Simulation summary

Compound	Space group	System	Theory	Result
ZnSb2O6	P42/mnm	121Sb Mössbauer spectrum	r²SCAN	δ(Sb) relative to InSb 8.29 mm/s; eQV_zz(Sb) 1.88 mm/s; electric field gradient Vzz at Sb -4.28 ×10²¹ V/m²; EFG asymmetry parameter η at the Sb site 0.14
SrCu2SbAs	P4/nmm	121Sb Mössbauer resonance	r²SCAN	δ(Sb) relative to InSb 1.63 mm/s; eQV_zz(Sb) -0.39 mm/s; electric field gradient Vzz at Sb 0.89 ×10²¹ V/m²; EFG asymmetry parameter η at the Sb site 0.00
Sc4C2Sb	Cmcm	121Sb Mössbauer spectrum	r²SCAN	δ(Sb) relative to InSb 1.21 mm/s
MoSnSb	Fddd	121Sb Mössbauer resonance	r²SCAN	δ(Sb) relative to InSb 0.24 mm/s; eQV_zz(Sb) 8.00 mm/s; electric field gradient Vzz at Sb -18.2 ×10²¹ V/m²; EFG asymmetry parameter η at the Sb site 0.06
Sc4GaSbO	Cmcm	121Sb Mössbauer resonance	r²SCAN	δ(Sb) relative to InSb 1.90 mm/s; eQV_zz(Sb) 1.49 mm/s; electric field gradient Vzz at Sb -3.40 ×10²¹ V/m²; EFG asymmetry parameter η at the Sb site 0.12
Li2CdSb	Fm-3m	121Sb Mössbauer spectrum	r²SCAN	δ(Sb) relative to InSb -0.21 mm/s; eQV_zz(Sb) 0.00 mm/s
AcSbO4	P21/c	121Sb Mössbauer resonance	r²SCAN	δ(Sb) relative to InSb 7.93 mm/s; eQV_zz(Sb) -1.82 mm/s; electric field gradient Vzz at Sb 4.15 ×10²¹ V/m²; EFG asymmetry parameter η at the Sb site 0.92
Y3Sb2As	I4/mmm	121Sb Mössbauer resonance	r²SCAN+rVV10	δ(Sb) relative to InSb 1.43 mm/s; eQV_zz(Sb) -0.46 mm/s; electric field gradient Vzz at Sb 1.05 ×10²¹ V/m²; EFG asymmetry parameter η at the Sb site 0.00
ThCr2Si2-type SrPd2Sb2	-	121Sb Mössbauer resonance	r²SCAN	δ(Sb) relative to InSb 0.75 mm/s; eQV_zz(Sb) -8.44 mm/s; electric field gradient Vzz at Sb 19.2 ×10²¹ V/m²; EFG asymmetry parameter η at the Sb site 0.00
NiZnSb	F-43m	121Sb Mössbauer spectrum	r²SCAN	δ(Sb) relative to InSb 1.34 mm/s; eQV_zz(Sb) 0.00 mm/s
AuSbTe2	R-3m	121Sb Mössbauer resonance	r²SCAN+rVV10	δ(Sb) relative to InSb -4.42 mm/s; eQV_zz(Sb) 0.75 mm/s; electric field gradient Vzz at Sb -1.71 ×10²¹ V/m²; EFG asymmetry parameter η at the Sb site 0.00
trimagnesium diantimonide	P-3m1	121Sb Mössbauer resonance	r²SCAN+rVV10	δ(Sb) relative to InSb 1.29 mm/s; eQV_zz(Sb) -1.39 mm/s; electric field gradient Vzz at Sb 3.16 ×10²¹ V/m²; EFG asymmetry parameter η at the Sb site 0.00
BaGaSbO5	C2/c	121Sb Mössbauer resonance	r²SCAN	δ(Sb) relative to InSb 8.52 mm/s; eQV_zz(Sb) -2.51 mm/s; electric field gradient Vzz at Sb 5.73 ×10²¹ V/m²; EFG asymmetry parameter η at the Sb site 0.30
Pd3AuBi2Sb6	R-3	121Sb Mössbauer resonance	r²SCAN	δ(Sb) relative to InSb -1.44 mm/s; eQV_zz(Sb) 3.38 mm/s; electric field gradient Vzz at Sb -7.70 ×10²¹ V/m²; EFG asymmetry parameter η at the Sb site 0.91
MgPd4PtSb	P4/mmm	121Sb Mössbauer resonance	r²SCAN	δ(Sb) relative to InSb 1.74 mm/s; eQV_zz(Sb) 1.25 mm/s; electric field gradient Vzz at Sb -2.85 ×10²¹ V/m²; EFG asymmetry parameter η at the Sb site 0.00
ordered CoSb0.5As0.5	Pmma	121Sb Mössbauer resonance	r²SCAN	δ(Sb) relative to InSb 1.33 mm/s; eQV_zz(Sb) -5.37 mm/s; electric field gradient Vzz at Sb 12.3 ×10²¹ V/m²; EFG asymmetry parameter η at the Sb site 0.13
BaBi2Sb	P4/mmm	121Sb Mössbauer resonance	r²SCAN+rVV10	δ(Sb) relative to InSb -2.54 mm/s; eQV_zz(Sb) -12.65 mm/s; electric field gradient Vzz at Sb 28.9 ×10²¹ V/m²; EFG asymmetry parameter η at the Sb site 0.00
Sn2Sb2Te5	P-3m1	121Sb Mössbauer resonance	r²SCAN+rVV10	δ(Sb) relative to InSb -6.14 mm/s; eQV_zz(Sb) 0.49 mm/s; electric field gradient Vzz at Sb -1.11 ×10²¹ V/m²; EFG asymmetry parameter η at the Sb site 0.00
Rh3BSb	P-1	121Sb Mössbauer spectrum	r²SCAN	δ(Sb) relative to InSb 1.90 mm/s; eQV_zz(Sb) 5.96 mm/s; electric field gradient Vzz at Sb -13.6 ×10²¹ V/m²; EFG asymmetry parameter η at the Sb site 0.20
Sc4SbS3	P63/mmc	121Sb Mössbauer resonance	r²SCAN	δ(Sb) relative to InSb 1.26 mm/s; eQV_zz(Sb) 1.64 mm/s; electric field gradient Vzz at Sb -3.75 ×10²¹ V/m²; EFG asymmetry parameter η at the Sb site 0.00
La8SnSb3Te4	R-3m	121Sb Mössbauer spectrum	r²SCAN+rVV10	δ(Sb) relative to InSb 1.19 mm/s; eQV_zz(Sb) -0.81 mm/s; electric field gradient Vzz at Sb 1.85 ×10²¹ V/m²; EFG asymmetry parameter η at the Sb site 0.60
La3SbPN	P21/m	121Sb Mössbauer resonance	r²SCAN+rVV10	δ(Sb) relative to InSb 1.02 mm/s; eQV_zz(Sb) -5.09 mm/s; electric field gradient Vzz at Sb 11.6 ×10²¹ V/m²; EFG asymmetry parameter η at the Sb site 0.23
La6SnSb2Te3	C2/m	121Sb Mössbauer spectrum	r²SCAN+rVV10	δ(Sb) relative to InSb 1.19 mm/s; eQV_zz(Sb) -0.80 mm/s; electric field gradient Vzz at Sb 1.82 ×10²¹ V/m²; EFG asymmetry parameter η at the Sb site 0.32
Ti4IrSb2	I4/mcm	121Sb Mössbauer resonance	r²SCAN	δ(Sb) relative to InSb 1.16 mm/s; eQV_zz(Sb) -4.40 mm/s; electric field gradient Vzz at Sb 10.0 ×10²¹ V/m²; EFG asymmetry parameter η at the Sb site 0.26